First-principles data

With HSE06, we obtain for the Ba-Zr-Ca-Au compound Ba<sub>7</sub>ZrCa<sub>4</sub>Au<sub>4</sub> (Fmm2, No. 42) (dopants on nearby sites) a density of states within about 0.4 eV of the Fermi level of 0.829 states/eV per atom.
With r2SCAN, we obtain for the (101) facet of Rh-Pd-Bi compound RhPdBi<sub>4</sub> (P4/mmm, No. 123) (3.9 Å slab) a mean distance to the nearest neighbour of 2.857 Å, a distance between the film's outermost nuclei of 1.858 Å and a shortest distance between two atoms of 2.824 Å.
With r2SCAN, we obtain for Ge substituting for Si (5-fold site) in SrCuSi3 (I4mm) (1 in 27) a substitution energy of 0.0 eV.
With HSE06, we obtain for a film with its surfaces parallel to the (0001) planes of Nb-Co compound NbCo<sub>3</sub> (~14 Å thick, outermost Co replaced by Rh) a calculated band gap of 0.0 eV.